With DFT-PBEsol, we obtain for the (100) surface of NpRh2Ge2 (space group I4/mmm) (4.0 Å film) a degree of spin polarisation around E$_{F}$ of 74.13 %.